We ran scalar-relativistic CCSD(T) on the isolated neutral Cs–Hg diatomic system (pair energy minus the sum of the isolated-atom energies, lowest state found) (remark: not checked against measurements) and found that its pair interaction energy at an interatomic distance of 0.45 Å is 6479.3 eV, its pair interaction energy at an interatomic distance of 0.5 Å is 4708.3 eV, its pair interaction energy at an interatomic distance of 0.6 Å is 2644.7 eV, its pair interaction energy at an interatomic distance of 0.7 Å is 1539.7 eV, its pair interaction energy at an interatomic distance of 0.8 Å is 941.9 eV and its pair interaction energy at an interatomic distance of 0.9 Å is 593.8 eV.

When the isolated neutral C–Cl diatomic system (pair energy minus the sum of the isolated-atom energies, lowest state found) is calculated with scalar-relativistic CCSD(T) (remark: not checked against measurements), the pair interaction energy at an interatomic distance of 1.4 Å is -2.821 eV.

We ran scalar-relativistic MP2 on the isolated neutral Ir–Bi diatomic system (pair energy minus the sum of the isolated-atom energies, lowest state found) (remark: not checked against measurements; lacks spin-orbit coupling, which matters here; far from CCSD(T), as second order isn't enough) and found that its pair interaction energy at an interatomic distance of 1.8 Å is 6.195 eV, its pair interaction energy at an interatomic distance of 2 Å is -1.227 eV, its pair interaction energy at an interatomic distance of 2.2 Å is -3.830 eV and its pair interaction energy at an interatomic distance of 2.4 Å is -4.368 eV.

When the isolated neutral Cu–Rh diatomic system (pair energy minus the sum of the isolated-atom energies, lowest state found) is calculated with scalar-relativistic LDA (remark: not checked against measurements), the pair interaction energy at an interatomic distance of 0.7 Å is 572.1 eV, the pair interaction energy at an interatomic distance of 0.8 Å is 332.0 eV, the pair interaction energy at an interatomic distance of 0.9 Å is 200.6 eV, the pair interaction energy at an interatomic distance of 1 Å is 122.8 eV, the pair interaction energy at an interatomic distance of 1.1 Å is 74.89 eV and the pair interaction energy at an interatomic distance of 1.2 Å is 45.13 eV.

We ran scalar-relativistic Hartree-Fock on the Hf + Hf system (two neutral atoms in free space) (pair energy minus the sum of the isolated-atom energies, lowest state found) (remark: not checked against measurements; lacks spin-orbit coupling, which matters here) and found that its pair interaction energy at an interatomic distance of 1.1 Å is 160.8 eV, its pair interaction energy at an interatomic distance of 1.2 Å is 102.1 eV, its pair interaction energy at an interatomic distance of 1.3 Å is 66.09 eV, its pair interaction energy at an interatomic distance of 1.4 Å is 42.82 eV, its pair interaction energy at an interatomic distance of 1.5 Å is 27.70 eV and its pair interaction energy at an interatomic distance of 1.6 Å is 18.02 eV.

When the isolated neutral Mg–Ba diatomic system (pair energy minus the sum of the isolated-atom energies, lowest state found) is calculated with scalar-relativistic PBE0 (remark: not checked against measurements), the pair interaction energy at an interatomic distance of 3 Å is 0.495 eV, the pair interaction energy at an interatomic distance of 3.25 Å is 0.293 eV and the pair interaction energy at an interatomic distance of 3.5 Å is 0.040 eV.

We ran scalar-relativistic CCSD(T) on an isolated pair of neutral Al and Sn atoms (lowest electronic state found, relative to the separate atoms) (remark: not checked against measurements) and found that its pair interaction energy at an interatomic distance of 0.2 Å is 11482.8 eV, its pair interaction energy at an interatomic distance of 0.25 Å is 7073.2 eV, its pair interaction energy at an interatomic distance of 0.3 Å is 4701.9 eV, its pair interaction energy at an interatomic distance of 0.35 Å is 3278.4 eV, its pair interaction energy at an interatomic distance of 0.45 Å is 1666.5 eV and its pair interaction energy at an interatomic distance of 0.5 Å is 1228.5 eV.

When an isolated pair of neutral Na and Ar atoms (lowest electronic state found, relative to the separate atoms) is calculated with scalar-relativistic r²SCAN (remark: not checked against measurements), the pair interaction energy at an interatomic distance of 1.5 Å is 10.36 eV, the pair interaction energy at an interatomic distance of 1.6 Å is 7.090 eV, the pair interaction energy at an interatomic distance of 1.8 Å is 3.300 eV, the pair interaction energy at an interatomic distance of 2 Å is 1.557 eV, the pair interaction energy at an interatomic distance of 2.2 Å is 0.764 eV and the pair interaction energy at an interatomic distance of 2.4 Å is 0.401 eV.

We ran scalar-relativistic CCSD(T) on the isolated neutral V–Sb diatomic system (pair energy minus the sum of the isolated-atom energies, lowest state found) (remark: not checked against measurements) and found that its pair interaction energy at an interatomic distance of 0.7 Å is 615.0 eV, its pair interaction energy at an interatomic distance of 0.8 Å is 381.2 eV, its pair interaction energy at an interatomic distance of 0.9 Å is 249.1 eV, its pair interaction energy at an interatomic distance of 1 Å is 166.9 eV, its pair interaction energy at an interatomic distance of 1.1 Å is 111.7 eV and its pair interaction energy at an interatomic distance of 1.2 Å is 73.91 eV.

We ran scalar-relativistic r²SCAN on the isolated neutral H–Bi diatomic system (pair energy minus the sum of the isolated-atom energies, lowest state found) (remark: not checked against measurements) and found that its pair interaction energy at an interatomic distance of 0.07 Å is 8886.4 eV, its pair interaction energy at an interatomic distance of 0.1 Å is 5055.3 eV, its pair interaction energy at an interatomic distance of 0.125 Å is 3445.1 eV, its pair interaction energy at an interatomic distance of 0.15 Å is 2452.9 eV, its pair interaction energy at an interatomic distance of 0.2 Å is 1370.0 eV and its pair interaction energy at an interatomic distance of 0.25 Å is 851.6 eV.

When an isolated pair of neutral Ru and Re atoms (lowest electronic state found, relative to the separate atoms) is calculated with scalar-relativistic ωB97M-V (remark: not checked against measurements; lacks spin-orbit coupling, which matters here), the pair interaction energy at an interatomic distance of 1.8 Å is -0.077 eV and the pair interaction energy at an interatomic distance of 2 Å is -1.307 eV.

When the isolated neutral Na–Re diatomic system (pair energy minus the sum of the isolated-atom energies, lowest state found) is calculated with scalar-relativistic PBE0 (remark: not checked against measurements), the pair interaction energy at an interatomic distance of 0.25 Å is 7862.9 eV, the pair interaction energy at an interatomic distance of 0.3 Å is 5010.0 eV, the pair interaction energy at an interatomic distance of 0.35 Å is 3336.5 eV, the pair interaction energy at an interatomic distance of 0.4 Å is 2316.2 eV, the pair interaction energy at an interatomic distance of 0.45 Å is 1656.2 eV and the pair interaction energy at an interatomic distance of 0.5 Å is 1203.9 eV.

We ran scalar-relativistic LDA on the isolated neutral Be–Ne diatomic system (pair energy minus the sum of the isolated-atom energies, lowest state found) (remark: not checked against measurements) and found that its pair interaction energy at an interatomic distance of 0.6 Å is 80.16 eV, its pair interaction energy at an interatomic distance of 0.7 Å is 44.93 eV, its pair interaction energy at an interatomic distance of 0.8 Å is 25.35 eV, its pair interaction energy at an interatomic distance of 0.9 Å is 14.50 eV, its pair interaction energy at an interatomic distance of 1 Å is 8.494 eV and its pair interaction energy at an interatomic distance of 1.1 Å is 5.160 eV.

When the isolated neutral B–K diatomic system (pair energy minus the sum of the isolated-atom energies, lowest state found) is calculated with scalar-relativistic CCSD(T) (remark: not checked against measurements), the pair interaction energy at an interatomic distance of 0.07 Å is 12163.6 eV, the pair interaction energy at an interatomic distance of 0.1 Å is 7207.0 eV, the pair interaction energy at an interatomic distance of 0.125 Å is 5080.8 eV, the pair interaction energy at an interatomic distance of 0.15 Å is 3774.2 eV, the pair interaction energy at an interatomic distance of 0.2 Å is 2291.4 eV and the pair interaction energy at an interatomic distance of 0.25 Å is 1483.1 eV.

When the isolated neutral Na–W diatomic system (pair energy minus the sum of the isolated-atom energies, lowest state found) is calculated with scalar-relativistic LDA (remark: not checked against measurements; lacks spin-orbit coupling, which matters here), the pair interaction energy at an interatomic distance of 0.9 Å is 140.7 eV, the pair interaction energy at an interatomic distance of 1 Å is 92.07 eV, the pair interaction energy at an interatomic distance of 1.1 Å is 60.60 eV, the pair interaction energy at an interatomic distance of 1.2 Å is 39.72 eV, the pair interaction energy at an interatomic distance of 1.3 Å is 26.20 eV and the pair interaction energy at an interatomic distance of 1.4 Å is 17.32 eV.

When the isolated neutral N–Ne diatomic system (pair energy minus the sum of the isolated-atom energies, lowest state found) is calculated with scalar-relativistic Hartree-Fock (remark: not checked against measurements), the pair interaction energy at an interatomic distance of 1.3 Å is 7.501 eV, the pair interaction energy at an interatomic distance of 1.4 Å is 6.319 eV, the pair interaction energy at an interatomic distance of 1.5 Å is 4.633 eV, the pair interaction energy at an interatomic distance of 1.6 Å is 3.226 eV, the pair interaction energy at an interatomic distance of 1.8 Å is 1.542 eV and the pair interaction energy at an interatomic distance of 2 Å is 0.726 eV.